Calculated properties

formula, space group, method, modulus of rigidity (G) [GPa], elastic modulus (E) [GPa]
monoclinic BaRuF5, "P21/c, monoclinic", r2SCAN, 23, 60